At the r²SCAN level, Li4ZnN2 (space group Immm, #71) (spin-unpolarized) shows a crystallographic density Dx of 2.21 g/cm^3 and a cohesive energy of 2.92 eV per atom. According to r2SCAN+rVV10, YbIBr (space group I4/m, #87) has a crystallographic density Dx of 5.37 g/cm^3, a formation energy with respect to competing phases of 23 meV per atom and a cohesive energy of 3.66 eV per atom.